Computed values

1. initially clean bixbyite In₂O₃(111) after adsorption of 1.7 HBr/nm², 1.78 nm² surface cell: r²SCAN+rVV10 shift of the vacuum level from the unmodified surface (against the potential deep in the slab) -0.05 eV
2. α-cristobalite SiO2(101) with 4.9 single silanols per nm², reaction O-MoCl4* + BH3 → O-MoHCl3* + BH2Cl (ligand swap with a co-reactant; following O-H* + MoCl5 → O-MoCl4* + HCl; the grafted Mo is bonded to one O of the surface), 1.63 nm² cell: HSE06-D3(BJ)//r²SCAN+rVV10 with a ωB97M-V cluster correction (remark: not checked against measurements) adsorption energy before reaction (negative if bound) -0.90 eV, reaction energy (from the separated reactants to the separated products) -0.25 eV, reaction energy (from the separated reactants to the adsorbed products, before desorption) -0.97 eV, desorption energy of the gaseous product 0.72 eV
3. Mo(110)-(2×1) with 0.5 ML of O in threefold hollow sites, Cl atom (in Cl2Ti; bonded to Ti) of reacted TiCl4 (split into Cl2Ti (on Mo and O) and 2 × Cl (on Mo)), surface coverage 0.89 nm⁻²: r²SCAN on r²SCAN+rVV10 geometries (remark: other products may be lower) Bader charge of Cl (ground state) -0.57 e, Bader charge of Cl (with the core hole, counting its charge) 0.04 e, adsorbate's gain of Bader electrons with the core hole (which overstates the charge transfer) 0.73
4. HCl on F/H-terminated AlN(101̄0) (one F atop every surface Al, one H atop every surface N), non-dissociative adsorption, θ = 1.08 nm⁻²: RPBE-D3//r²SCAN+rVV10 (remark: not checked against measurements) adsorption energy (negative if bound) -0.39 eV
5. bare amorphous HfO₂ substrate, HfCl4 adsorbed on a full inhibitor layer of (dimethylamino)trimethylsilane (bound by SiMe3(NMe2) → SiC3H9* + C2H6N*; 0.8 per nm²), 1.19 nm² supercell: r²SCAN+rVV10 (remark: not checked against measurements; one patch of a glass that a learned potential made) molecular adsorption energy (negative if bound) -3.07 eV
6. one Hf atom on free-standing pristine monolayer 1H-MoSe2: HSE06+rVV10 on r²SCAN+rVV10 geometries (remark: the same calculation in r2SCAN+rVV10 missed its lab check; a lower state that displaces an atom of the sheet isn't counted) binding energy (at its deepest site, against the free atom, positive if bound) 4.33 eV
7. InGaZnO₄ in the amorphous phase, O atom (bonded to 1 In and 2 Ga; 3.62 Å from the defect) at interstitial H (charge -1; as a hydroxyl; nearest metals Zn at 2.3 Å, Zn at 2.5 Å, Ga at 2.6 Å, Zn at 2.6 Å and Ga at 2.7 Å): r²SCAN (remark: not checked against measurements; a learned potential made the glass; metals trap two of the electrons, and in HSE06 such forms are almost never as stable as charge +1; without the cell's charged background, about 0.2 eV higher per unit of positive charge; with the core hole its sign may differ) initial-state O 1s binding-energy shift (relative to its element's mean in the defect-free film) 0.38 eV, initial-state O 1s binding-energy shift (relative to the same atom without the defect) -0.05 eV
8. H_i in a-Ga-Zn-O (Ga:Zn = 5:1), simulation cell of 174 atoms, sample ID 6: HSE06 + transition-state theory with r²SCAN prefactors (remark: a learned potential made the glass; the activation energy is too high, to judge by measurements) log10 of the defect's diffusivity in cm²/s (charge +1, at 100 °C) -25.3, log10 of the defect's diffusivity in cm²/s (charge +1, at 200 °C) -20.0, log10 of the defect's diffusivity in cm²/s (charge +1, at 300 °C) -16.5, log10 of the defect's diffusivity in cm²/s (charge +1, at 400 °C) -14.0
9. initially bare RuAl(110), after adsorbing 8.0 N per nm², removal of one surface atom as Ru(g), 1.00 nm² cell: rev-vdW-DF2//r²SCAN+rVV10 (remark: not checked against measurements; an upper bound; r2SCAN+rVV10's magnetism here may be an artefact; this coverage is unstable against its neighbours, or a lower structure was missed) removal energy (at the easiest site found, with any ligands taken from the surface) 7.82 eV
10. bare NiSi(010), in the setting Pnma, whose b is the shortest axis, Si atom (in Cl4Si2; bonded to 2 Cl and Si, and to Ni of the surface) of reacted Si2Cl6 (split into Cl4Si2 (on Ni and Si) and 2 × Cl (on Si)), coverage 0.89 per nm²: r²SCAN ΔSCF on r²SCAN+rVV10 geometries (remark: not checked against measurements; the thin slab distorts; the surface is metastable, as it has a lower form; other products may be lower) core-level Si 2p3/2 binding-energy shift (relative to Si bonded to 3 Cl and Si in gaseous Si2Cl6, after adding the adsorbate-free surface's work function) -3.77 eV, initial-state part of the Si 2p3/2 shift (relative to Si bonded to 3 Cl and Si in gaseous Si2Cl6, after adding the adsorbate-free surface's work function) -1.08 eV, final-state (screening) part of the Si 2p3/2 shift (relative to Si bonded to 3 Cl and Si in gaseous Si2Cl6, after adding the adsorbate-free surface's work function) -2.69 eV
11. single gas-phase pair of neutral Li and Sc atoms, lowest electronic state found, relative to the separated-atom limit: scalar-relativistic PBE0 (remark: not checked against measurements) interaction energy (1.3 Å apart) 6.130 eV, interaction energy (1.4 Å apart) 4.271 eV, interaction energy (1.5 Å apart) 3.058 eV, interaction energy (1.6 Å apart) 2.219 eV, interaction energy (1.8 Å apart) 1.109 eV, interaction energy (2 Å apart) 0.401 eV
12. In in hcp Ru at the symmetric tilt grain boundary with boundary plane (101̄1) and rotation axis [12̄10], area per solute atom of 0.66 nm²: r²SCAN (remark: not checked against measurements) free-surface segregation energy from a substitutional site in bulk Ru (negative if bound) (solute at its most stable site on either fracture surface) -2.64 eV
13. surface reaction Rh(CH₂CHCH)(CO)₂_ads → Rh(CO)₂_ads + CH₂CHCH_ads on Rh(111) with an O precoverage of 9.9 × 10¹⁴ atoms/cm², surface cell area 1.01 nm²: optB88-vdW//rev-vdW-DF2 (remark: the same calculation in rev-vdW-DF2 missed its lab check on clean surfaces' barriers; the layer rearranges into a higher form than its reference, and a lower one may exist; the search may have missed a lower arrangement of the layer) activation barrier from the adsorbed reactant 1.43 eV, reverse activation barrier from the separately adsorbed products 1.56 eV
14. amorphous In-Ga oxide (In:Ga = 3:1), In atom (bonded to 6 O; 2.69 Å from the defect) at interstitial H (charge -1; as a hydroxyl; nearest metals In at 2.6 Å, In at 2.7 Å, In at 2.8 Å, In at 2.9 Å and In at 3.1 Å): HSE06 on r²SCAN geometries (remark: such values missed their lab check, which had only other elements; a learned potential made the glass; it may ionize in a larger cell; metals trap two of the electrons, and in HSE06 such forms are almost never as stable as charge +1; the sign means little, as η is near 1) quadrupole coupling C_Q of ¹¹⁵In -243 MHz
15. Hf(NMe2)4 adsorbed on chlorinated rutile TiO2(110), with 2.6 terminal Cl and 2.6 bridging Cl per nm², non-dissociative adsorption, θ = 0.87 nm⁻²: r²SCAN+rVV10 (remark: partly dissociated, with a bond stretched by over 18%; the gap nearly closes, so it's sensitive to the cell and method; at best metastable, as a reacted form is lower in r2SCAN+rVV10) deformation energy of the surface 2.24 eV, deformation energy of the adsorbate 2.39 eV, interaction energy of the deformed adsorbate and surface -6.08 eV, nonlocal dispersion term of the adsorption energy -1.07 eV
16. amorphous In-Ga-Zn oxide (In:Ga:Zn = 3:1:2), O atom (bonded to 3 In and 1 Zn at 1.98 to 2.23 Å), defect-free, quenched sample 2: HSE06 on r²SCAN geometries (remark: such values missed their lab check; a learned potential made the glass) quadrupole coupling C_Q of ¹⁷O 1.41 MHz